ordered Sn0.125Ge0.125Si0.75 (space group P1), ordered P1 structure with 67% unlike-atom pairs / GGA-PBE / E_form 0.08 eV atom⁻¹
AgH4GaO4 (space group P2/m) / MACE-MPA-0 (machine-learned potential) (remark: doubtful: it includes the strain energy of another functional's geometry) / E_form -1.12 eV atom⁻¹
ordered SrZr0.5Ti0.5O3 (space group Amm2) / GGA-PBEsol / E_form -3.30 eV atom⁻¹
MnFePt3Ni3 (space group P4mm) / WC (remark: doubtful: it includes the strain energy of another functional's geometry) / E_form -0.15 eV atom⁻¹
LiLaO2 (space group P4/mmm) / GGA-PBE (remark: doubtful: it includes the strain energy of another functional's geometry) / E_form -2.66 eV atom⁻¹
Heusler MnFe2Si / SevenNet-0 (machine-learned potential) / E_form -0.39 eV atom⁻¹
CeHf (space group R-3m) / GGA-PBEsol / E_form 0.20 eV atom⁻¹
In2SbAlAs4 (space group P3m1) / GGA-PBEsol / E_form -0.05 eV atom⁻¹